First-principles data

Mn diffusion along the coincidence interface of Cu(111) with C-terminated 3C-SiC(-1-1-1), 13:9 coincidence cell, rotation angle 13.9°, SiC strained by -1.4% and -1.4% | GGA-PBEsol (remark: the same calculation in r2SCAN missed its lab check; an idealized interface) | activation energy for migration of the Mn–vacancy pair on Cu sites along [-101] 0.96 eV | activation energy for migration of the Mn–vacancy pair on Cu sites along [1-21] 0.96 eV
amorphous 1:1:4 indium-gallium-zinc oxide, Zn atom (bonded to 4 O; 3.49 Å from the defect) at an O vacancy with one H 4.2 Å away (charge -1; as H on metal; the missing O was bonded to 1 In and 3 Zn; the metals nearest to the vacant site are Ga at 1.5 Å, In at 1.8 Å, Zn at 2.5 Å, Zn at 2.6 Å and Zn at 3.3 Å) | LAK on r2SCAN geometries (remark: such values missed their lab check; a learned potential made the glass; metals trap two of the electrons, and in HSE06 such forms are almost never as stable as charge +1) | C_Q (e²qQ/h) of ⁶⁷Zn 14.1 MHz
a Si vacancy with added H near the interface of HfO2 on Si(001), 3.1 Å into the Si from interface 1, the upper (001) face of Si against HfO2 | HSE (remark: one site in one model; includes a wider rearrangement of the stack; the carrier is trapped on other atoms nearby; the passivant doesn't stay bonded at the defect; the defect moves or rebonds away from this site; its depth differs with its charge; not checked against measurements) | H binding energy at fixed charge state q = +1 (free-atom reference, positive = bound) 2.75 eV
amorphous 3:2:1 indium-gallium-zinc oxide, Ga atom (with a share of the trapped electrons; neighbours O at 1.88, 1.91 and 1.94 Å; nearest metal Ga at 2.38 Å; 1.73 Å from the defect) at an O vacancy holding one H (charge -1; as H on metal; the missing O was bonded to 2 In and 2 Ga; nearest metals Ga at 1.6 Å, Ga at 1.7 Å, In at 2.5 Å, In at 2.9 Å and In at 3.5 Å) | HSE06 ΔSCF on r2SCAN geometries (remark: not checked against measurements; a learned potential made the glass; metals trap two of the electrons, and in HSE06 such forms are almost never as stable as charge +1; includes a lasting rearrangement of the glass; without the cell's charged background, about 0.2 eV higher per unit of positive charge) | core-electron binding energy shift ΔCEBE of Ga 2p from the Ga mean in the defect-free film -0.37 eV
(0001) face of wurtzite-structure ZnO after hydroxylation, carrying 5.6 OH bridges per nm², surface O atom (bonded to H and Zn, and to Sn of the adsorbate; donating an H bond to O; 0.6 Å above the adsorbate-free surface's top heavy atom) beside the adsorbed product of the step O-H* + SnBr4 → O-SnBr3* + HBr, surface coverage 0.92 nm⁻² | r2SCAN+rVV10 (remark: the slab has an unscreened polarization field; the product may have lower forms) | bonded O–H distance 1.02 angstrom | bonded O–Zn distance 2.04 angstrom | O–Sn bond length to the adsorbate 2.00 angstrom | r(H···O) as hydrogen-bond donor 1.60 angstrom
gas-phase adduct of YCl3 with H2O2 preceding protonolysis to Y(OOH)Cl2 and HCl, spin singlet | ωB97X-D3(BJ) | S_rel (298 K, 1 bar, separated reactants as zero) -140.2 J/(mol K) | net charge of the first reactant fragment from Hirshfeld population analysis -0.32 e
rutile TiO2 with 1 Y for Ti and 1 P for Ti in 16 formula units, lowest arrangement found, stress-free, space group P1 | DFT-LDA (remark: not checked against measurements; the rutile cell can't hold a distortion that may lower it) | theoretical bandgap energy 2.0 eV
charge-compensated Lu-doped tetragonal HfO2 (P42/nmc) with Lu on 6.25% of cation sites and vacancies on 1.56% of O sites, epitaxially strained to the (111) plane of the polar phase at +2% biaxial strain, in its own lowest-energy orientation, single Hf30Lu2O63 SQS | r2SCAN+rVV10 (remark: the tetragonal cell is distorted, and is tetragonal only on average) | V/N_cation 33.63 Å³ | mean in-plane stress (tensile positive) 2.3 GPa
bare a-InGaZnO4, etch step *In + *OH + HF(g) → *In-F + H2O(g) (HF turning OH into H2O, with its F going to In; once the site has reacted with 1 HF), A = 1.16 nm² per surface cell | r2SCAN+rVV10 (remark: not checked against measurements; a higher saddle may lie on the way; one patch of a glass that a learned potential made) | overall barrier including desorption (largest rise from any state to a later one) 0.45 eV
interface model 2 of SiO2 on Si(001), Si dangling bond (backed by three Si, a model of the Pb1 centre) near the interface, 1.1 Å into the Si from interface 2, total charge 0, reaction: Si• + HF → Si-F + H | HISS + transition-state theory with a kT/h prefactor (remark: one path at one site in one model; the released atom ends up bonded, not free; an end point may not be fully relaxed; not checked against measurements) | log10 of the forward rate constant (s⁻¹) from the ZPE-corrected barrier at 125 °C -3.4 | log10 of the forward rate constant (s⁻¹) from the ZPE-corrected barrier at 400 °C 3.5
OH/H-terminated Ge(100)-(2×1), one OH and one H per dimer with the OH all on one side of the row, with 2.3 OH per nm² replaced by F, A = 1.28 nm² per surface cell | RPBE//r2SCAN+rVV10 (remark: r2SCAN+rVV10 missed its lab check on level shifts) | ΔE_vac vs. the unmodified surface (referenced to the potential deep in the slab) 0.74 eV
monoclinic HfO2 in No. 14, Si-for-Hf substitution neighboring a missing O atom, oxygen site having 3 hafnium neighbours, mean distance 2.08 Å, excess of spin-up over spin-down worth 0 μB at charge -2 and 1 μB at charge -3, charge -2 relaxed to a metastable form | HSE (remark: it has rearranged away from the named sites; one charge is never the lowest (negative U); such barriers missed their lab check, and real ones can be far lower) | classical electron capture barrier at charge -2 from the configuration coordinate diagram 0.17 eV
amorphous phase of TiSi2O6, reaction Si-O + H2O → Si-OH + H-O of one molecule with one Si-O bond, Si–O scission at a site chosen as representative, 1.61 Å bond, target Si bound to 4 O, leaving-group O shared by 1 Si and 1 Ti with a bridging angle of 139° | r2SCAN on r2SCAN+rVV10 geometries (remark: barely checked against measurements; a learned potential made the glass; other bonds change too; probably about 0.2 eV too low, to judge by coupled cluster on molecules; the search is unsure in glasses with a metal; the attacked bond doesn't fully break; a higher saddle may lie on the way) | activation energy E_a from the lowest-energy pre-reaction state at the bond 1.38 eV
reaction Ti(N(CH3)2)4(g) + 6 Al(CH3)2Cl(g) + 5/2 H2(g) → Al3Ti(s) + 3 Al(CH3)Cl2(g) + 4 CH3NCH2(g) + 9 CH4(g) | r2SCAN+rVV10//rev-vdW-DF2 (remark: this method missed its lab check, putting depositions too far uphill) | electronic energy of reaction -0.47 eV | Δ_rG at 200 °C, p_i = 1 bar for every gas -3.60 eV | Δ_rG at 300 °C, p_i = 1 bar for every gas -4.27 eV | Δ_rG at 400 °C, p_i = 1 bar for every gas -4.91 eV
a single Ir adatom at a B step (with a triangular microfacet), with Co in every second site of its edge, of Ir(111) | transition-state theory on RPBE with PBEsol's prefactor (remark: the same calculation in r2SCAN+rVV10 missed its lab check on barriers; the adatom is metastable, as it's lower once it enters or rearranges the surface; the added element's arrangement is assumed) | jump rate per path over the step edge to the lower terrace at 25 °C 290 s⁻¹ | jump rate per path over the step edge to the lower terrace at 100 °C 27000 s⁻¹ | jump rate per path over the step edge to the lower terrace at 250 °C 4.8e+06 s⁻¹ | jump rate per path over the step edge to the lower terrace at 400 °C 8.4e+07 s⁻¹
B at the Mo(110)/β-Si3N4(0001) coincidence interface, most stable interstitial site, one solute atom per 1.05 nm², matched at 15:2 surface cells, rotated by 19.5°, Si3N4 strained by 3.6% and 1.5% | r²SCAN (remark: not checked against measurements; an idealized interface, with no sites tried inside the Si3N4) | ΔE_seg from a bulk Mo interstitial site (negative = attractive) -2.08 eV
HF* → F* + H* on F-precovered Ru(0001) (11.8 F atoms/nm²), lateral cell area: 1.02 nm² | harmonic transition-state theory on RPBE//rev-vdW-DF2 | common logarithm of the rate constant of the back reaction in s⁻¹ per site, at 300 °C and unit coverages 7.3 | log10 of the unblocked reaction probability per gas-surface encounter at 300 °C (no blocking by the layer) -16.0
indium gallium oxide (amorphous, 1 In per 5 Ga), O atom (bonded to 3 Ga; 3.39 Å from the defect) at interstitial H (charge -1; as a hydroxyl; nearest metals Ga at 2.6 Å, In at 2.7 Å, Ga at 2.8 Å, Ga at 2.9 Å and Ga at 3.2 Å) | HSE06 on r2SCAN geometries (remark: such values missed their lab check; a learned potential made the glass; metals trap two of the electrons, and in HSE06 such forms are almost never as stable as charge +1; includes a lasting rearrangement of the glass) | C_Q (e²qQ/h) of ¹⁷O 5.07 MHz
Hf0.5Zr0.5O2 + 6.25 at.% Lu (cation basis), orthorhombic Pbca, antipolar, with 1.56% of O sites empty to balance the dopant charge, epitaxially strained to the (111) plane of the polar phase at +2% biaxial strain, in its own lowest-energy orientation, single Hf15Zr15Lu2O63 SQS | HSE06 on r2SCAN+rVV10 geometries (remark: not checked against measurements) | ΔE relative to the polar Pca2_1 film -2.2 meV per formula unit
amorphous Ga-Zn oxide (Ga:Zn = 2:1), Ga atom (bonded to 4 O; 3.34 Å from the defect) at an O vacancy with one H 2.2 Å away (charge -1; as H on metal; the missing O was bonded to 2 Ga and 1 Zn; the metals nearest to the vacant site are Ga at 1.2 Å, Zn at 1.9 Å, Ga at 2.4 Å, Ga at 2.7 Å and Zn at 3.1 Å) | r²SCAN (remark: not checked against measurements; a learned potential made the glass; metals trap two of the electrons; without the cell's charged background, about 0.2 eV higher per unit of positive charge; with the core hole its sign may differ) | initial-state chemical shift of the Ga 1s binding energy from its mean in the defect-free film 0.24 eV | Ga 1s binding energy shift in the initial-state approximation, relative to the same atom without the defect 0.12 eV
otherwise H-terminated Si(110), those unreacted Si-H bonds that were held in place (8 per cell) around the step SiH3CH3(g) → SiH3* + CH3* (at two bonded surface atoms (bare Si and bare Si)), A_cell = 1.3 nm² | finite-field PBEsol (remark: not checked against measurements; each bond is taken as a local mode) | integrated molar absorption coefficient summed over their IR stretching bands (before the step, field normal to the surface) 61 km/mol
Ti2N in No. 136, V_Ti–P complex, P environment: 5 Ti + 1 N, off-lattice host N | r²SCAN | P LVM energy (lowest of 3 modes, fixed host) 28 meV | P vibrational energy ħω (middle of three modes, frozen host lattice) 43 meV | highest vibrational mode energy ħω of P (host atoms fixed) 55 meV
single Pb adatom on NH-covered TiN(111) (θ_NH = 1 ML, occupying the next N layer's sites) | RPBE (remark: the same calculation in r2SCAN+rVV10 missed its lab check on metal adatoms; an idealized termination) | E_ad, free-atom reference (negative for exothermic adsorption) -1.029 eV
vacant N site near the interface of Si3N4 on both polar faces of Al0.25Ga0.75N, 5.5 Å deep in a-Si3N4 beyond interface no. 1 (metal-polar Al0.25Ga0.75N(0001)), site bound to 3 Si | TASK (remark: one site in one model; shallow levels aren't counted; the defect moves or rebonds away from this site) | most stable defect charge state with the Fermi energy at the valence-band maximum of Al0.25Ga0.75N 1 e | equilibrium charge state with E_F at the conduction band edge of Al0.25Ga0.75N -1 e